First-principles data

Within r²SCAN+U, BiMnIrO6 [P42nm] (at 600 K) is found to have a frequency at which the normalised accumulated lattice thermal conductivity for 100 nm crystallites reaches 50% of 73 cm^-1 and a frequency at which the normalised accumulated lattice thermal conductivity for 100 nm crystallites reaches 90% of 287 cm^-1.